monoclinic HfO2 in P2_1/c, tin incorporated on the hafnium sublattice adjacent to calcium incorporated on the hafnium sublattice, charge -2, atom: Sn with 6 O at 1.97 to 2.15 Å, part of the defect
functional: HSE06 ΔSCF on r²SCAN geometries
remark: such values missed their lab check, which had only other elements
Sn 3d core-level binding energy shift relative to substitutional Sn on the Hf site in charge state 0: -0.53 eV